Compound & System & Theory & Remark & Core-level C 1s binding-energy shift (relative to C bonded to H, 2 C and Pt in gaseous Pt(MeCp)Me3, a mean over 4 such atoms, after adding the adsorbate-free surface's work function) [eV] & Initial-state part of the C 1s shift (relative to C bonded to H, 2 C and Pt in gaseous Pt(MeCp)Me3, a mean over 4 such atoms, after adding the adsorbate-free surface's work function) [eV] & Final-state (screening) part of the C 1s shift (relative to C bonded to H, 2 C and Pt in gaseous Pt(MeCp)Me3, a mean over 4 such atoms, after adding the adsorbate-free surface's work function) [eV] \\
\hline
adsorbate-free Ru(0001) & C atom (in C6H7; bonded to H and 2 C, and to Ru of the surface; one of 4 alike) of reacted Pt(MeCp)Me3 (split into C2H6Pt (on Ru), C6H7 (on Ru) and CH3 (on Ru)), at a coverage of 0.99/nm² & r2SCAN ΔSCF on r2SCAN+rVV10 geometries & not checked against measurements; other products may be lower & -1.05 & 1.32 & -2.37 \\